crystal; system; theory; remark; result
AlN; complex of a vacant aluminum site and aluminum-site yttrium, spin-1/2 center with charge -2, near-Cs symmetry; r2SCAN on HSE06 geometries; -; "total aluminum spin population 0.00 electrons; total nitrogen spin population 1.00 electrons; total yttrium spin population 0.00 electrons"
α-Al2O3; complex of aluminum-site yttrium and aluminum-site yttrium, charge state +2, total spin 1, approximate point group C1; HSE06; -; "total aluminum spin population -0.04 electrons; total oxygen spin population 2.03 electrons; total yttrium spin population 0.01 electrons"
ferroelectric orthorhombic HfO2; complex of hafnium-site yttrium and hafnium-site aluminum, defect charge -1, electron spin 1/2, point symmetry ~C1; DD-PBE0 on HSE06 geometries; "this charge is never the stable one; the electron may be partly the host's own"; "total aluminum spin population -0.01 electrons; total hafnium spin population -0.01 electrons; total oxygen spin population 1.02 electrons; total yttrium spin population 0.00 electrons"